DFT results

With r²SCAN, we obtain for Ca3Pb (Pm-3m, cubic) a width of the hyperbolic energy window of 0.00 eV and a −ε′/ε″ (633 nm) of 0.00.
Calculations on TaS2 (C2/m) with r²SCAN yield a width of the hyperbolic energy window of 0.18 eV, a chroma in the L*a*b* color space of 19, a L* of 69, a CIELAB a* of 2, a b* component in CIE L*a*b* color space of 19 and a solar absorptance of a flat surface of 55 %.
Calculations on CaInLi2 (Fm-3m, cubic) with r2SCAN+rVV10 yield a width of the hyperbolic energy window of 0.00 eV, a chroma in the L*a*b* color space of 2, a L* of 73, a CIELAB a* of -2, a b* component in CIE L*a*b* color space of 0.00 and a minimum plasma frequency over polarization directions of 4.20 eV.
With r2SCAN+rVV10, we obtain for KNb2S4 (P-6m2, hexagonal) a width of the hyperbolic energy window of 0.43 eV, a chroma in the L*a*b* color space of 7, a L* of 61, a CIELAB a* of 0.00, a b* component in CIE L*a*b* color space of -7 and a solar absorptance of a flat surface of 72 %.
With r²SCAN, we obtain for Sc2Cd6SnC (R3m) a width of the hyperbolic energy window of 0.00 eV, a chroma in the L*a*b* color space of 3, a L* of 90, a CIELAB a* of -3, a b* component in CIE L*a*b* color space of 0.00 and a minimum plasma frequency over polarization directions of 1.45 eV.
With r²SCAN, we obtain for ordered ZrSb0.5P0.5 (P63/mmc, hexagonal) a width of the hyperbolic energy window of 0.00 eV, a chroma in the L*a*b* color space of 1, a L* of 73, a CIELAB a* of 0.00, a b* component in CIE L*a*b* color space of 1 and a minimum plasma frequency over polarization directions of 2.30 eV.
Calculations on Li2O5Sr5 (R3m, rhombohedral) with r²SCAN yield a width of the hyperbolic energy window of 0.33 eV, a chroma in the L*a*b* color space of 17, a L* of 36, a CIELAB a* of -16, a b* component in CIE L*a*b* color space of 6 and a solar absorptance of a flat surface of 82 %.
Calculations on Au4SrZn (P-6m2, hexagonal) with r2SCAN+rVV10 yield a width of the hyperbolic energy window of 0.00 eV, a chroma in the L*a*b* color space of 20, a L* of 85, a CIELAB a* of 3, a b* component in CIE L*a*b* color space of 19 and a minimum plasma frequency over polarization directions of 4.95 eV.